Computed values

1. Nb6NiAs2 in P-62m: r2SCAN meta-GGA real permittivity ε′ at 633 nm 2.4, Im(ε) at 633 nm 27
2. Sc5Ir2Au2 in Cmce: r2SCAN meta-GGA real permittivity ε′ at 633 nm -3.8, Im(ε) at 633 nm 19
3. Pd₃Sr₂Sb₃ in Immm, #71: r2SCAN+rVV10 real permittivity ε′ at 633 nm 0.81, Im(ε) at 633 nm 11
4. BaPd2Bi in Pmmn: r2SCAN+rVV10 real permittivity ε′ at 633 nm 4.1, Im(ε) at 633 nm 12